| Compound | Space group | Method | Remark | Bulk-to-shear modulus ratio | Longitudinal sound velocity [km/s] | Shear wave velocity [km/s] | Average acoustic velocity [km/s] | θ<sub>D</sub> [K] | Glass limit of κ<sub>lat</sub> [W/(m·K)] |
|---|---|---|---|---|---|---|---|---|---|
| lanthanum gold antimonide (LaAuSb) | P6<sub>3</sub>/mmc | r²SCAN+rVV10 | metallic, and in good metals electrons carry most of the heat | 1.92 | 3.64 | 2.02 | 2.25 | 224 | 0.48 |
| intermetallic SrMg<sub>6</sub>In<sub>2</sub> | P4/mmm | r2SCAN | metallic, and in good metals electrons carry most of the heat | 1.79 | 4.51 | 2.55 | 2.84 | 286 | 0.61 |
| CoO<sub>6</sub>SrTe | C2 | r²SCAN+U | - | 2.09 | 5.90 | 3.19 | 3.56 | 448 | 1.2 |
| Ca<sub>3</sub>PSb | Cmcm | r²SCAN+rVV10 | - | 1.73 | 5.04 | 2.88 | 3.20 | 308 | 0.63 |
| P<sub>2</sub>S<sub>3</sub>SnY<sub>6</sub> | C2/m | r2SCAN | metallic, and in good metals electrons carry most of the heat | 1.57 | 5.62 | 3.30 | 3.66 | 381 | 0.83 |
| intermetallic Sr<sub>2</sub>PdZn<sub>3</sub>Ga<sub>4</sub> | P-4m2 | r2SCAN | metallic, and in good metals electrons carry most of the heat | 2.24 | 4.02 | 2.13 | 2.38 | 260 | 0.62 |
| Ca2MgPt3Al4 | P-4m2 | r2SCAN | metallic, and in good metals electrons carry most of the heat | 4.08 | 4.27 | 1.83 | 2.07 | 230 | 0.61 |
| O<sub>4</sub>SbV | P2<sub>1</sub>/c | r2SCAN | - | 1.98 | 7.83 | 4.30 | 4.79 | 641 | 1.8 |
| intermetallic CaYAgSn | F-43m | r2SCAN | metallic, and in good metals electrons carry most of the heat | 1.85 | 4.14 | 2.32 | 2.58 | 261 | 0.56 |
| intermetallic Dy<sub>3</sub>Os | Pnma | r2SCAN | metallic, and in good metals electrons carry most of the heat | 2.21 | 3.21 | 1.71 | 1.91 | 191 | 0.42 |
| intermetallic Ba<sub>8</sub>RhIn<sub>2</sub> | C2/m | r2SCAN | metallic, and in good metals electrons carry most of the heat | 2.14 | 1.98 | 1.06 | 1.19 | 95 | 0.17 |
| B<sub>3</sub>F<sub>12</sub>Sc | P6<sub>3</sub>/m | r2SCAN | - | 1.65 | 4.49 | 2.60 | 2.88 | 385 | 1.1 |